amorphous Ta₂O₅ with 4.7 OH per 100 Å² of surface, reaction HfCpCl3 → Hf(C5H5)Cl2* + Cl* (HfCpCl3 = trichloro(cyclopentadienyl)hafnium), A = 1.27 nm², P = 10 Pa
functional: transition-state theory on optB88-vdW//r2SCAN+rVV10
remark: r2SCAN+rVV10 missed its lab check on sticking probabilities; includes a surface proton's move; one patch of a glass that a learned potential made; the product can fall back, so it assumes a further step that takes 1 s; the saddle may be that of another motion; the slab has a lower form
log10(r_net / s⁻¹) per site at 150 °C, competing reactions neglected: -2.5
log10(r_net / s⁻¹) per site at 250 °C, competing reactions neglected: -1.8
log10(r_net / s⁻¹) per site at 350 °C, competing reactions neglected: -1.5
log10(r_net / s⁻¹) per site at 450 °C, competing reactions neglected: -2.7

bare Ru(0001), reaction HfCl4 → HfCl3* + Cl* at a full inhibitor layer of ethanol (bound by EtOH → C2H5O* + ½ H2; 5.7 per nm²), less one molecule per cell,, 1.57 nm² cell, gas at 10 Pa
functional: transition-state theory on rev-vdW-DF2//r2SCAN+rVV10
remark: not checked against measurements; a higher saddle may lie on the way; an unconfirmed saddle; the inhibitors move aside, over an unknown barrier; with estimated vibrations
log10(r_net / s⁻¹) per site at 150 °C, competing reactions neglected: 4.1
log10(r_net / s⁻¹) per site at 250 °C, competing reactions neglected: 4.0
log10(r_net / s⁻¹) per site at 350 °C, competing reactions neglected: 3.8

a-Si₃N₄ surface bearing 4.3 NH₂ groups and 4.3 NH groups per nm², reaction C4H7O2* + H* → C3H8 + CO2* at a full inhibitor layer of butanoic acid (bound by nPrCOOH + NH2* → C4H7O2* + NH3; 4.3 per nm²), 1.16 nm² of surface per supercell
functional: transition-state theory on rev-vdW-DF2//r2SCAN+rVV10
remark: r2SCAN+rVV10 missed its lab check on layers' densities and losses; its edge-sharing tetrahedra may be unusually reactive; one patch of a glass that a learned potential made; the loss may only thin the layer; the slab has a lower form
log10(r_net / s⁻¹) per site at 150 °C, competing reactions neglected: -25.9
log10(r_net / s⁻¹) per site at 250 °C, competing reactions neglected: -18.4
log10(r_net / s⁻¹) per site at 350 °C, competing reactions neglected: -13.3
log10(r_net / s⁻¹) per site at 450 °C, competing reactions neglected: -9.7

pristine Cu(111), reaction Hf(NMe2)4 → Hf(NMe2)3* + NMe2* (Hf(NMe2)4 = tetrakis(dimethylamido)hafnium) at a full inhibitor layer of 3-hexyne (bound by hexyne → C6H9* + ½ H2; 2.7 per nm²), A = 1.48 nm², P = 10 Pa
functional: transition-state theory on optB88-vdW//r2SCAN+rVV10
remark: not checked against measurements; an unconfirmed saddle; the product can fall back, so it assumes a further step that takes 1 s; with estimated vibrations
log10(r_net / s⁻¹) per site at 150 °C, competing reactions neglected: -30.2
log10(r_net / s⁻¹) per site at 250 °C, competing reactions neglected: -28.0
log10(r_net / s⁻¹) per site at 350 °C, competing reactions neglected: -26.4